Computed values

the oxidation of the Si–H bond in the silicon cluster model SiH2(SiH3)–H by peracetic acid in water (stepwise oxidation mechanism, 3 additional explicit waters, etchant concentration 1 mol/L) was studied in B3LYP-D4/C-PCM (remark: this method missed its lab check), where its free energy difference at 25 °C between the two points that fix the ωB97M-V barrier (upper minus lower) equals 132.0 kJ/mol.
Within r2SCAN-D4//ωB97X-D3(BJ), the gas-phase dissociative ionization e⁻ + NiF3 → NiF2 + F⁺ + 2 e⁻ (remark: not checked against measurements) is found to have a thermochemical reaction threshold ΔE(0 K) of 20.03 eV.
Within B2GP-PLYP-D3(BJ)//ωB97X-D3(BJ), the gas-phase ion-pair formation e⁻ + GeH(OH)2 → Ge(OH)2⁺ + H⁻ + e⁻ (remark: not checked against measurements) is found to have a thermochemical reaction threshold ΔE(0 K) of 10.19 eV.
Within scalar-relativistic r2SCAN, the isolated neutral Cd–Hf diatomic system (in the lowest electronic state located) is found to have a highest occupied molecular orbital energy at a separation of 0.4 Å of -4.54 eV, a highest occupied molecular orbital energy at a separation of 0.45 Å of -4.31 eV, a highest occupied molecular orbital energy at a separation of 0.5 Å of -3.42 eV, a highest occupied molecular orbital energy at a separation of 0.6 Å of -3.96 eV, a highest occupied molecular orbital energy at a separation of 0.7 Å of -4.29 eV and a highest occupied molecular orbital energy at a separation of 0.8 Å of -4.34 eV.
H interstitial within a freestanding 2H-MoSe2 monolayer was studied in HSE (remark: such values missed their lab check), where its transition level ε(+1/0) measured from the VBM equals 1.21 eV, its transition level ε(+1/0) measured down from the CBM equals 0.77 eV, its position of the +1/0 defect transition level relative to E_vac equals -4.51 eV, its transition level ε(0/-1) measured from the VBM equals 2.00 eV, its transition level ε(0/-1) measured down from the CBM equals -0.02 eV and its position of the 0/-1 defect transition level relative to E_vac equals -3.73 eV.
Within ωB97M-V//ωB97X-D3(BJ), the gas-phase unimolecular decomposition of the AlCl(NiPr2) cation to Al(NiPr2) + Cl⁺ (remark: not checked against measurements) is found to have a ΔE_diss(0 K) of 10.11 eV.
Within r2SCAN with semicore states, a Zn atom (bonded to 4 O at 2.01 to 2.02 Å) in non-crystalline In–Ga–Zn oxide with [In]:[Ga]:[Zn] = 2:1:3 (quenched sample no. 1, free of defects) (remark: such values missed their lab check; a learned potential made the glass) is found to have a ⁶⁷Zn quadrupolar coupling constant C_Q of -17.1 MHz.
dissociative electron attachment to gas-phase SnF2Br2 yielding SnF2Br⁻ + Br was studied in r2SCAN-D4//ωB97X-D3(BJ) (remark: not checked against measurements), where its thermochemical reaction threshold ΔE(0 K) equals -0.97 eV.
Within r2SCAN+rVV10, a Ge dangling bond (backed by two Ge and one O) near the interface of Al2O3 on Ge(001) (0.3 Å into the Ge from interface 2, the lower (001) face of Ge against Al2O3, total charge 0, reaction: Ge• + H2 → Ge-H + H) (remark: one path at one site in one model; the released atom ends up bonded, not free; an end point may not be fully relaxed; more than one step, with one saddle converged; not checked against measurements) is found to have a reverse barrier of 0.62 eV.
Within HSE06 (relaxed in HSE06), an interstitial O2 molecule in a-InGaO with In:Ga = 2:1 (site bordering a void, geometry at charge 0: spin-triplet O2, both O atoms without metal bonds) (remark: a learned potential made the glass; not checked against measurements, and a related check on crystals missed; one site in one model) is found to have an effective correlation energy U of 0.74 eV.
Within HSE06 on r2SCAN geometries, a Zn atom (bonded to 3 O and 1 H; to 4 O without the defect; 1.72 Å from the defect) at an O vacancy holding one H (charge +1; as H on metal; the missing O was bonded to 2 Ga and 1 Zn; nearest metals Ga at 1.7 Å, Zn at 1.8 Å, Ga at 2.1 Å, Zn at 3.6 Å and In at 3.6 Å) in melt-quenched amorphous InGaZnO4 (quench rate 3 K/ps) (remark: such values missed their lab check; a learned potential made the glass; includes a lasting rearrangement of the glass) is found to have a ⁶⁷Zn quadrupolar coupling constant C_Q of 24.3 MHz.
A freestanding 1.1 nm (100) film of Mo in Im-3m (7 atomic layers thick, top surface covered by an ordered hydrogen overlayer at 10.1 atoms nm⁻²) was studied in PBEsol on rescaled r2SCAN geometries (remark: not checked against measurements), where its surface binding energy per adsorbed H atom with respect to ½ H2 (negative if favourable, not ZPE-corrected) equals -0.78 eV.
The reaction Al-O + H2O → Al-OH + H-O of one molecule with one Al-O bond in non-crystalline Zr2Al2O7 (average of 3 typical bonds) was studied in r2SCAN+rVV10 (remark: this method missed its lab check on reaction energies; a learned potential made the glass; the search is unsure in glasses with a metal; many such bonds gave no path; at some sites the attacked bond doesn't fully break), where its product-state energy with the free molecule plus empty glass as the zero of energy (negative = more stable) equals 0.62 eV.
Within ωB97M-V//r2SCAN+rVV10, the reaction Ti(hfac)4* + 4 H* (on O) → Ti vacancy holding 4 H + Ti(hfac)4(g) at a top Ti atom (originally bonded to 5 O) on adsorbate-free rutile-type TiO2(110) (cell area 1.15 nm²) (remark: not checked against measurements; crowded by its periodic images; sensitive to the slab's thickness) is found to have an E_des of the etch product of 2.68 eV.
Within PBEsol + Boltzmann transport with electron-phonon scattering, Li2PdSb in F-43m (remark: the same calculation in r2SCAN missed its lab check) is found to have a ρ_ph(295 K) of 13.1 uOhm cm and an EMFP at 295 K (ρλ product / phonon-limited resistivity) of 8.80 nm.
Substitutional In in Si (charge 0, spin 1/2, about Cs symmetry, nucleus: Si with 3 Si at 2.33 Å and 1 In at 2.60 Å, with the most spin) was studied in HSE (remark: the cell is far too small for this state), where its net unpaired spin inside the atomic Voronoi polyhedron equals 0.158 electrons, its PAW-sphere s spin population of the atom equals 0.004 electrons, its l = 1 component of the spin population in the atom's PAW sphere equals 0.064 electrons and its atomic d spin population ρ_d (PAW sphere) equals 0.002 electrons.